Ba2NiH6 (C2/m) by G0W0 with spin-orbit coupling → calculated band gap Eg 2.97 eV
LiCuCO3 (No. 63) by r2SCAN+rVV10 → net magnetization 0.00 μB/atom
CaGeSe2 (No. 6) by r2SCAN+rVV10 → conduction-band density of states effective mass 0.75 m₀, m*e along the lightest axis 0.21 m₀, maximum directional electron effective mass 1.20 m₀, energy separation to the next conduction band at the CBM 0.63 eV, hole density-of-states effective mass 0.55 m₀, hole effective mass in the lightest direction 0.29 m₀
K2TeO3 (No. 147), temperature: 300 by Boltzmann equation in r2SCAN → mean phonon Γ/ω at room temperature (r2SCAN BTE) 8.3 %
KLiTe (No. 129) by HSE06 hybrid DFT → calculated minimum vertical gap between the valence and conduction bands 3.37 eV
Tl2BaO4 (No. 62) by r2SCAN, averaged at 300 K → ⟨mh*⟩ 3.78 m₀
ordered ScHf0.5Zr0.5Sb (No. 115) by r2SCAN meta-GGA → net magnetization 0.00 μB/atom
YMgAu2 (No. 225) by r2SCAN meta-GGA → width of the hyperbolic energy window 0.00 eV, chroma C* 21, CIELAB L* 82, color coordinate a* 7, b* 20, plasma energy (minimum over polarisation directions) 6.66 eV